DFT results

Task: estimate the SCAN+rVV10 result for NbRuNiAl (space group I4̄m2).
Answer: near-Fermi-level density of states (DOS, window half-width ≈ 0.2 eV) 0.577 states/eV per atom and average v_F 2.518 10⁵ m/s

Q: What does r2SCAN+SOC give for the (100) surface plane of YbCu₂Si₂ (space group I4/mmm) (5.9 Å slab)?
A: The near-Fermi-level density of states (DOS, window half-width ≈ 0.2 eV) is 2.529 states/eV per atom.

Q: What does DFT (LDA) give for the (112̄0) surface plane of CaCu₂Si (space group R3̄m) (6.1 Å slab)?
A: The near-Fermi-level density of states (DOS, window half-width ≈ 0.2 eV) is 0.462 states/eV per atom.

Task: estimate the DFT (r2SCAN) result for the (010) surface of TiPtSi2 (space group Pmn21) (16.7 Å film).
Answer: near-Fermi-level density of states (DOS, window half-width ≈ 0.2 eV) 0.541 states/eV per atom

Task: estimate the AM05 result for the (010) surface plane of WMo (space group Amm2) (6.7 Å slab) (remark: doubtful).
Answer: near-Fermi-level density of states (DOS, window half-width ≈ 0.2 eV) 1.022 states/eV per atom

Task: estimate the DFT (LDA) result for a (100) film of LaIr2Al2 (about 8 Å thick (on the ordered crystal's own axes), with Ga for the outermost Al).
Answer: near-Fermi-level density of states (DOS, window half-width ≈ 0.2 eV) 0.552 states/eV per atom

Task: estimate the optB88-vdW result for Zr2Co2Cu (space group P4/mbm).
Answer: near-Fermi-level density of states (DOS, window half-width ≈ 0.2 eV) 0.980 states/eV per atom

Q: What does DFT (PBEsol) give for the (100) surface of Sr2O5I (space group C2) (4.5 Å film)?
A: The near-Fermi-level density of states (DOS, window half-width ≈ 0.2 eV) is 0.340 states/eV per atom.

Task: estimate the mBEEF result for the (111) surface plane of Mn₃Pt (space group Pm3̄m) (4.1 Å slab).
Answer: near-Fermi-level density of states (DOS, window half-width ≈ 0.2 eV) 1.263 states/eV per atom, degree of spin polarisation around E_F 31.53 % and largest atomic spin magnetic moment 2.647 μ_B

Task: estimate the DFT (r2SCAN) result for the (10-10) surface of IrPt2 (space group P-3m1) (7.2 Å film) (remark: doubtful).
Answer: near-Fermi-level density of states (DOS, window half-width ≈ 0.2 eV) 1.321 states/eV per atom

Task: estimate the DFT (PBEsol) result for the (10-10) surface of MgIn6Sn2 (space group P-3m1) (9.0 Å film) (remark: doubtful).
Answer: near-Fermi-level density of states (DOS, window half-width ≈ 0.2 eV) 0.364 states/eV per atom

Task: estimate the PBEsol+SOC result for the (110) surface plane of TaMnRuGa (space group F4̄3m) (4.3 Å slab).
Answer: near-Fermi-level density of states (DOS, window half-width ≈ 0.2 eV) 0.840 states/eV per atom, largest atomic spin magnetic moment 2.545 μ_B and largest single-atom μ_orb (magnitude) 0.035 μ_B

Q: What does hybrid DFT (HSE06) give for the (110) surface plane of Mo₄Rh₅Zn (space group P4/mmm) (7.7 Å slab)?
A: The near-Fermi-level density of states (DOS, window half-width ≈ 0.2 eV) is 0.736 states/eV per atom.

Q: What does HSE12s give for the (0001) surface of Y2Pd6B (space group R-3m) (18.5 Å film)?
A: The near-Fermi-level density of states (DOS, window half-width ≈ 0.2 eV) is 0.401 states/eV per atom.

Task: estimate the DFT (PBEsol) result for the (101) surface plane of Pd₂AgCu₃ (space group P4/mmm) (11.4 Å slab).
Answer: near-Fermi-level density of states (DOS, window half-width ≈ 0.2 eV) 0.314 states/eV per atom

Task: estimate the r2SCAN+SOC result for the (101̄0) surface plane of CaPt₂ (space group P6₃/mmc) (13.9 Å slab).
Answer: near-Fermi-level density of states (DOS, window half-width ≈ 0.2 eV) 0.608 states/eV per atom

Q: What does DFT (PBEsol) give for the (101) surface plane of Y₅PtAu₄ (space group P4/mmm) (10.4 Å slab)?
A: The near-Fermi-level density of states (DOS, window half-width ≈ 0.2 eV) is 0.702 states/eV per atom.

Task: estimate the HSE12 result for the (110) surface plane of Ru₄CoAl₅ (space group P4/mmm) (8.3 Å slab).
Answer: near-Fermi-level density of states (DOS, window half-width ≈ 0.2 eV) 0.423 states/eV per atom

Task: estimate the hybrid DFT (HSE06) result for Sc₃Hf₂N₄ (space group C2/m).
Answer: near-Fermi-level density of states (DOS, window half-width ≈ 0.2 eV) 0.238 states/eV per atom

Q: What does HISS give for the (100) surface plane of In₂AsSb (space group P4/nmm) (11.3 Å slab)?
A: The near-Fermi-level density of states (DOS, window half-width ≈ 0.2 eV) is 0.345 states/eV per atom.

Task: estimate the BEEF-vdW result for Co2C (space group Pnnm).
Answer: near-Fermi-level density of states (DOS, window half-width ≈ 0.2 eV) 0.935 states/eV per atom

Task: estimate the hybrid DFT (HSE06) result for the (112̄0) surface plane of Ru₅Pt (space group P6̄m2) (6.8 Å slab).
Answer: near-Fermi-level density of states (DOS, window half-width ≈ 0.2 eV) 0.810 states/eV per atom

Q: What does rVV10 give for a 2D form of NbMoS₃Se (space group Pm) (4-layer)?
A: The near-Fermi-level density of states (DOS, window half-width ≈ 0.2 eV) is 0.622 states/eV per atom.

Task: estimate the hybrid DFT (HSE06) result for CaYPt₄In₂ (space group P6̄m2).
Answer: near-Fermi-level density of states (DOS, window half-width ≈ 0.2 eV) 0.368 states/eV per atom